Simulation summary

TiFeNiAl (F-43m), V_Ti^{×}, 32-atom simulation cell, with respect to the elemental phases by DFT (r2SCAN) -> formation energy 2.95 eV
BaOsBiO6 (P312), Cu_i^{×}, 27-atom simulation cell, with respect to the elemental phases by hybrid DFT (HSE06) (remark: doubtful: it includes the strain energy of another functional's geometry) -> formation energy 0.66 eV
Ti2PdN (R-3m), Ti_Pd^{×}, 28-atom simulation cell, with respect to the elemental phases by hybrid DFT (HSE06) (remark: doubtful: it includes the strain energy of another functional's geometry) -> formation energy 0.82 eV
Ti3Ir2Ga3 (P-62m), Ti_Ir^{×}, 24-atom simulation cell, with respect to the elemental phases by DFT-PBEsol -> formation energy 2.59 eV
In2Ga2PAs3 (Pm), As_In^{×} (site 2 of 4), 32-atom simulation cell, with respect to the elemental phases by DFT (r2SCAN) -> formation energy 2.03 eV
RuCoCu2Al6 (P3m1), neutral Cu vacancy (next to 8 Al and 3 Ru), 40-atom cell, from the pure elements by DFT-PBEsol -> formation energy 1.56 eV
chromium monosilicide (P4/nmm), Cr_Si^{×}, in the chromium-rich limit, using a cell of 32 atoms by DFT (r2SCAN) -> formation energy 1.59 eV
AuAgIn4 (P4/mmm), Au_In^{×}, 24-atom simulation cell, with respect to the elemental phases by PET-MAD-S 1.6 (machine-learned potential) -> formation energy 0.19 eV